First-principles data

V₂Mn₅Co₂Ga₃ [I4mm], double counting: fixed, bands: r2scan, kelvin: 600 by r²SCAN+DMFT at 600 K with a fixed double counting → resistivity's change with a tenth of the assumed scattering rate 18 %, paramagnet's power factor at 600 K by DMFT 0.4 μW/(cm K²), paramagnet's electronic thermal conductivity at 600 K by DMFT 6.9 W/(m K)
V₄O₅ [I4/m], double counting: following, bands: pbesol, kelvin: 600 by PBEsol+DMFT at 600 K → resistivity's change with a tenth of the assumed scattering rate 7 %, paramagnet's power factor at 600 K by DMFT 6.0 μW/(cm K²), paramagnet's electronic thermal conductivity at 600 K by DMFT 3.6 W/(m K)
MnFe₃Si₄ [R3], double counting: fixed, bands: r2scan, kelvin: 600 by r²SCAN+DMFT at 600 K with a fixed double counting → resistivity's change with a tenth of the assumed scattering rate 55 %
TiFe3 [Fm-3m], double counting: fixed, bands: r2scan, kelvin: 600 by r²SCAN+DMFT at 600 K with a fixed double counting → resistivity's change with a tenth of the assumed scattering rate 20 %, paramagnet's power factor at 600 K by DMFT 0.0 μW/(cm K²), paramagnet's electronic thermal conductivity at 600 K by DMFT 13.7 W/(m K)
AgNi₂PdO₄ [C2/m], double counting: fixed, bands: r2scan, kelvin: 600 by r²SCAN+DMFT at 600 K with a fixed double counting → resistivity's change with a tenth of the assumed scattering rate 26 %, paramagnet's electronic thermal conductivity at 600 K by DMFT 10.4 W/(m K)
RuO2 [Pa-3], double counting: following, bands: r2scan, kelvin: 600 by r²SCAN+DMFT at 600 K → resistivity's change with a tenth of the assumed scattering rate 70 %
Sm2MnN2 [I4/mmm], double counting: following, bands: r2scan, kelvin: 600 by r²SCAN+DMFT at 600 K → resistivity's change with a tenth of the assumed scattering rate 40 %, paramagnet's power factor at 600 K by DMFT 2.1 μW/(cm K²), paramagnet's electronic thermal conductivity at 600 K by DMFT 9.7 W/(m K)
L12 FePd₃ [Pm3̄m], double counting: fixed, bands: r2scan, kelvin: 600 by r²SCAN+DMFT at 600 K with a fixed double counting → resistivity's change with a tenth of the assumed scattering rate 43 %, paramagnet's electronic thermal conductivity at 600 K by DMFT 20.0 W/(m K)
CaDy₃WMn₃B₁₆ [Pm], double counting: fixed, bands: r2scan, kelvin: 600 by r²SCAN+DMFT at 600 K with a fixed double counting → resistivity's change with a tenth of the assumed scattering rate 52 %
Mn2PdAl2B2 [Cmmm], double counting: fixed, bands: r2scan, kelvin: 600 by r²SCAN+DMFT at 600 K with a fixed double counting → resistivity's change with a tenth of the assumed scattering rate 40 %, paramagnet's electronic thermal conductivity at 600 K by DMFT 14.8 W/(m K)
Sr₇LaV₄O₁₆ [P4mm], double counting: fixed, bands: r2scan, kelvin: 600 by r²SCAN+DMFT at 600 K with a fixed double counting → resistivity's change with a tenth of the assumed scattering rate 46 %
KMn₄As₃ [P4/mmm], double counting: fixed, bands: r2scan, kelvin: 600 by r²SCAN+DMFT at 600 K with a fixed double counting → resistivity's change with a tenth of the assumed scattering rate 3 %, paramagnet's power factor at 600 K by DMFT 0.0 μW/(cm K²), paramagnet's electronic thermal conductivity at 600 K by DMFT 2.1 W/(m K)
Fe3Al [I4/mmm], double counting: fixed, bands: r2scan, kelvin: 600 by r²SCAN+DMFT at 600 K with a fixed double counting → resistivity's change with a tenth of the assumed scattering rate 8 %, paramagnet's power factor at 600 K by DMFT 1.1 μW/(cm K²), paramagnet's electronic thermal conductivity at 600 K by DMFT 8.9 W/(m K)
BaPbMnReO6 [Imm2], double counting: following, bands: r2scan, kelvin: 600 by r²SCAN+DMFT at 600 K → resistivity's change with a tenth of the assumed scattering rate 84 %
Ta₂Co₂₁B₆ [Fm3̄m], double counting: fixed, bands: r2scan, kelvin: 600 by r²SCAN+DMFT at 600 K with a fixed double counting → resistivity's change with a tenth of the assumed scattering rate 36 %, paramagnet's electronic thermal conductivity at 600 K by DMFT 16.3 W/(m K)
CoFe₄Te₄ [Pmm2], double counting: fixed, bands: r2scan, kelvin: 600 by r²SCAN+DMFT at 600 K with a fixed double counting → resistivity's change with a tenth of the assumed scattering rate 1 %, paramagnet's power factor at 600 K by DMFT 0.8 μW/(cm K²), paramagnet's electronic thermal conductivity at 600 K by DMFT 4.2 W/(m K)
Ti7MnFe16Si8 [I4mm] by r²SCAN+DMFT at 600 K with a fixed double counting → resistivity's change with a tenth of the assumed scattering rate 30 %, paramagnet's power factor at 600 K by DMFT 2.1 μW/(cm K²), paramagnet's electronic thermal conductivity at 600 K by DMFT 0.5 W/(m K)
L12 Co₃Pt, double counting: fixed, bands: r2scan, kelvin: 600 by r²SCAN+DMFT at 600 K with a fixed double counting → resistivity's change with a tenth of the assumed scattering rate 40 %, paramagnet's electronic thermal conductivity at 600 K by DMFT 51.3 W/(m K)
Mg₂Fe₃Si₃N₈ [C2], double counting: fixed, bands: r2scan, kelvin: 600 by r²SCAN+DMFT at 600 K with a fixed double counting → resistivity's change with a tenth of the assumed scattering rate 19 %, paramagnet's power factor at 600 K by DMFT 0.0 μW/(cm K²), paramagnet's electronic thermal conductivity at 600 K by DMFT 0.9 W/(m K)
Mg₂MnAu₃Sb₃ [I4̄m2] by r²SCAN+DMFT at 600 K with a fixed double counting → resistivity's change with a tenth of the assumed scattering rate 33 %, paramagnet's electronic thermal conductivity at 600 K by DMFT 5.3 W/(m K)
MnCo₂Al₃ [P4/mmm], double counting: fixed, bands: r2scan, kelvin: 600 by r²SCAN+DMFT at 600 K with a fixed double counting → resistivity's change with a tenth of the assumed scattering rate 18 %, paramagnet's power factor at 600 K by DMFT 2.2 μW/(cm K²), paramagnet's electronic thermal conductivity at 600 K by DMFT 10.3 W/(m K)
Mn₂Co₄AlSi [R3̄m], double counting: fixed, bands: r2scan, kelvin: 600 by r²SCAN+DMFT at 600 K with a fixed double counting → resistivity's change with a tenth of the assumed scattering rate 22 %, paramagnet's power factor at 600 K by DMFT 0.1 μW/(cm K²), paramagnet's electronic thermal conductivity at 600 K by DMFT 8.4 W/(m K)
TiVFe₄Si₂ [P4/mmm], double counting: fixed, bands: r2scan, kelvin: 600 by r²SCAN+DMFT at 600 K with a fixed double counting → resistivity's change with a tenth of the assumed scattering rate 65 %
V₃Mn₁₅Fe₃Si₇ [R3], double counting: fixed, bands: r2scan, kelvin: 600 by r²SCAN+DMFT at 600 K with a fixed double counting → resistivity's change with a tenth of the assumed scattering rate 56 %